r²SCAN gives an added fluorine atom in amorphous Al$_{60}$Ti$_{40}$ (in one cell, at the highest saddle of the easiest endless path, with nearby atoms Al 1.84, Ti 2.12, Al 2.20 Å away) (remark: a learned potential made the glass) a rough estimate of the partial volume of fluorine of 12.1 Å^3, a change in total magnetic moment of the supercell when F is added of -0.23 μ_B and a maximum host-atom displacement (Al atom) of 0.74 Å.